Computed values

Compound  Symmetry  Functional  Result
rhombohedral GdGePO  R-3m  r²SCAN+rVV10  E_f -1.84 eV/atom
monoclinic La3Ag3Zn  C2/m  r²SCAN  worst-axis ρ0λ 31.4 ×10⁻¹⁶ Ω m²; spin polarization of the current -5 %
tetragonal Cs2TaI2Cl4  I4/mmm  r²SCAN+rVV10  mh* (ab plane) 1.5 m_0; hole mass parallel to the c-axis 1.3 m_0
rhombohedral Ag7SnSe6  R3  r²SCAN  calculated bandgap 0.00 eV
monoclinic V3S4  C2/m  r²SCAN  interband contribution to ε2 at 0.5 eV 7.5; interband contribution to ε2 at 0.75 eV 4.8; interband contribution to ε2 at 1 eV 9.0; interband contribution to ε2 at 1.25 eV 12; interband contribution to ε2 at 1.5 eV 11; interband contribution to ε2 at 2 eV 8.5
monoclinic Sc3Ag4Al2  C2/m  r²SCAN  spectral width of the hyperbolic regime 0.00 eV; average interband ε₂ between 800 and 2500 nm 37
tetragonal Ti5Fe4Zn  P4/mmm  r²SCAN  elastic stiffness C11 288 GPa; elastic stiffness C12 72.0 GPa; elastic stiffness C13 91.8 GPa; elastic stiffness C33 260 GPa; elastic stiffness C44 83.6 GPa; elastic stiffness C66 80.9 GPa
rhombohedral Mg2NbMoO6  R3  r²SCAN+U  elastic stiffness C11 303 GPa; elastic stiffness C12 130 GPa; elastic stiffness C13 122 GPa; elastic stiffness C33 272 GPa; elastic stiffness C44 104 GPa; elastic stiffness C14 -5.9 GPa
WMoTe3Se  P3m1  r²SCAN+rVV10  calculated bandgap 0.17 eV
monoclinic Cs2SiSe3  C2/m  r²SCAN+rVV10  energy separation between the two highest valence bands 0.00 eV
Ti20Si12C  P2/m  r²SCAN  elastic stiffness C44 103 GPa; elastic stiffness C55 110 GPa; elastic stiffness C66 109 GPa; elastic stiffness C15 -0.8 GPa; elastic stiffness C25 6.7 GPa; elastic stiffness C35 -6.3 GPa
orthorhombic Na2Li3CoO4  Pnnm  r²SCAN+U shifted to the HSE06 gap  na(589 nm) 1.78; refractive index at 589 nm for light polarized along b 1.79; refractive index nc at 589 nm 1.84